Calculated properties

[r²SCAN+rVV10] otherwise H-saturated Si(110) surface, band of the antisymmetric Si-H stretch of SiH2 bonded to Cl and Ge (one mode per cell) at the reacting site after the step SiH2Cl2(g) → SiH2Cl* + Cl* (at two bonded surface atoms (bare Ge and bare Ge)), 1.3 nm² cell (remark: not checked against measurements; this method's intensities are noisy on Si and Ge, and weak ones by twofold or more; the product may have lower forms): infrared intensity (per cell, field normal to the surface) = 0.0 km/mol
[rev-vdW-DF2] α-cristobalite SiO2(101) with 4.9 single silanols per nm², band of the O-H stretch of weakly hydrogen-bonded OH bonded to Si (one mode per cell) at the reacting site before the step O-H* + Hf(NEtMe)4 → O-Hf(NEtMe)3* + HNEtMe, 1.6 nm² cell (remark: not checked against measurements): infrared intensity (per cell, field normal to the surface) = 17 km/mol